{"formula": "Hf-Ni compound HfNi4", "sg": "#87", "xc": "DFT (PBEsol)", "E_f [eV per atom]": -0.31}
{"formula": "Ti-V compound TiV3", "sg": "#63", "xc": "PET-OMat-S (machine-learned potential)", "E_f [eV per atom]": 0.06}